DFT results

| formula | space group | lab value | method | result |
|---|---|---|---|---|
| LaSc5Zn6 | P4/mmm | - | r²SCAN | calculated density 5.33 g cm⁻³; energy above the convex hull of competing phases 15 meV/atom; cohesive energy per atom 3.12 eV per atom; DOS at the Fermi level 0.84 per eV per atom |
| Ba3InN | C2/m | - | r²SCAN | calculated density 4.95 g cm⁻³; energy above the convex hull of competing phases -11 meV/atom; cohesive energy per atom 3.26 eV per atom; DOS at the Fermi level 0.42 per eV per atom |
| CaLa3C6 | R3c | - | r²SCAN | calculated density 5.10 g cm⁻³; energy above the convex hull of competing phases 73 meV/atom; DOS at the Fermi level 0.53 per eV per atom |
| LiZrPdTl | F-43m | - | r2SCAN+rVV10 | calculated density 9.81 g cm⁻³; energy above the convex hull of competing phases 14 meV/atom; cohesive energy per atom 4.07 eV per atom |
| Li5Pt2 | Cmmm | - | r2SCAN+rVV10 | calculated density 7.26 g cm⁻³; energy above the convex hull of competing phases 35 meV/atom; cohesive energy per atom 3.31 eV per atom; DOS at the Fermi level 0.26 per eV per atom |
| Ca2ThS3 | P-3m1 | - | PBEsol | calculated density 5.09 g cm⁻³; DOS at the Fermi level 0.35 per eV per atom |
| SrPt2Ga | R-3m | - | PBEsol | calculated density 10.50 g cm⁻³; DOS at the Fermi level 0.38 per eV per atom |
| In9Ta4F24 | P-1 | - | r2SCAN+rVV10 | calculated density 5.75 g cm⁻³; energy above the convex hull of competing phases 30 meV/atom; cohesive energy per atom 4.81 eV per atom; DOS at the Fermi level 0.05 per eV per atom |
| Ta3B2 | P4/mbm | density = 14.92 g/cm³ (tetragonal, theoretical density from lattice) | r²SCAN | calculated density 14.91 g cm⁻³; energy above the convex hull of competing phases -32 meV/atom; cohesive energy per atom 7.99 eV per atom; DOS at the Fermi level 0.24 per eV per atom |
| LiAgO | P-6m2 | - | r²SCAN | calculated density 5.63 g cm⁻³; energy above the convex hull of competing phases 105 meV/atom; cohesive energy per atom 3.45 eV per atom |
| Zr2Ga3 | Fdd2 | - | r²SCAN | calculated density 7.25 g cm⁻³; energy above the convex hull of competing phases -3 meV/atom; cohesive energy per atom 4.67 eV per atom; DOS at the Fermi level 0.46 per eV per atom |
| K2BiScTe4 | P2/m | - | r²SCAN | calculated density 4.99 g cm⁻³; energy above the convex hull of competing phases 7 meV/atom; cohesive energy per atom 3.24 eV per atom |
| ordered BaHf0.875Ti0.125O3 | Amm2 | - | r²SCAN | calculated density 8.00 g cm⁻³; energy above the convex hull of competing phases 1 meV/atom; cohesive energy per atom 6.96 eV per atom |
| SrNiIn4 | Cmcm | - | r2SCAN+rVV10 | calculated density 7.27 g cm⁻³; energy above the convex hull of competing phases 11 meV/atom; cohesive energy per atom 3.31 eV per atom; DOS at the Fermi level 0.36 per eV per atom |
| NiCuSn2 | P-3m1 | - | r²SCAN | calculated density 8.43 g cm⁻³; energy above the convex hull of competing phases -4 meV/atom; cohesive energy per atom 3.88 eV per atom; DOS at the Fermi level 0.37 per eV per atom |
| ordered Sr0.5Ca0.5ZrO3 | R3 | - | PBEsol | calculated density 5.02 g cm⁻³ |
| TcAuZn2 | P4/mmm | - | r²SCAN | calculated density 11.95 g cm⁻³; energy above the convex hull of competing phases 152 meV/atom; cohesive energy per atom 3.17 eV per atom; DOS at the Fermi level 0.41 per eV per atom |
| BaMg2N2 | P-3m1 | - | r²SCAN | calculated density 4.52 g cm⁻³; energy above the convex hull of competing phases 71 meV/atom; cohesive energy per atom 3.75 eV per atom |
| ordered K0.5Na0.5BeF3 | P1 | - | r2SCAN+rVV10 | calculated density 2.39 g cm⁻³; cohesive energy per atom 4.87 eV per atom |
| SrAgScS3 | Cmcm | - | PBEsol | calculated density 4.52 g cm⁻³ |
| CsSnICl2 | Pmc21 | - | r2SCAN+rVV10 | calculated density 3.91 g cm⁻³; cohesive energy per atom 3.14 eV per atom |
| Ba3Nb2O7 | I4/mmm | - | PBEsol | calculated density 6.65 g cm⁻³; DOS at the Fermi level 0.22 per eV per atom |
| K2Tl2V2O7 | P-3m1 | - | r²SCAN | calculated density 5.06 g cm⁻³; energy above the convex hull of competing phases -15 meV/atom; cohesive energy per atom 4.89 eV per atom |
| Sc2OsIr | Fm-3m | - | r²SCAN | calculated density 11.92 g cm⁻³; energy above the convex hull of competing phases 15 meV/atom; cohesive energy per atom 6.60 eV per atom; DOS at the Fermi level 0.47 per eV per atom |
| LiSrSb | Pnma | - | r2SCAN+rVV10 | calculated density 4.41 g cm⁻³; energy above the convex hull of competing phases -93 meV/atom; cohesive energy per atom 3.26 eV per atom |
| CuInSi2As4 | I-4 | - | r2SCAN+rVV10 | calculated density 5.04 g cm⁻³; energy above the convex hull of competing phases -6 meV/atom; cohesive energy per atom 3.76 eV per atom |
| HfTi2Ta2Sb | P4/mmm | - | r²SCAN | calculated density 11.24 g cm⁻³; energy above the convex hull of competing phases 122 meV/atom; cohesive energy per atom 5.88 eV per atom; DOS at the Fermi level 0.94 per eV per atom |
| CaTiPd2 | P4/mmm | - | r²SCAN | calculated density 6.70 g cm⁻³; energy above the convex hull of competing phases 20 meV/atom; cohesive energy per atom 4.33 eV per atom; DOS at the Fermi level 0.74 per eV per atom |
| AgZrS2 | P63/mmc | - | r²SCAN | calculated density 4.97 g cm⁻³; cohesive energy per atom 4.80 eV per atom |
| rhombohedral caesium lead fluoride | - | CsPbF3 (Pm-3m): density = 6 g/cm³ | rev-vdW-DF2 | calculated density 5.91 g cm⁻³; energy above the convex hull of competing phases -15 meV/atom |
| HfAu4 | P21/m | - | r²SCAN | calculated density 18.05 g cm⁻³; energy above the convex hull of competing phases -23 meV/atom; cohesive energy per atom 4.43 eV per atom; DOS at the Fermi level 0.28 per eV per atom |
| AlTaTe | P4/nmm | - | PBEsol | calculated density 9.61 g cm⁻³; DOS at the Fermi level 0.39 per eV per atom |